Within GGA-PBEsol, SrCaHfSnO6 [F-43m] is found to have a formation enthalpy of -2.85 eV atom⁻¹.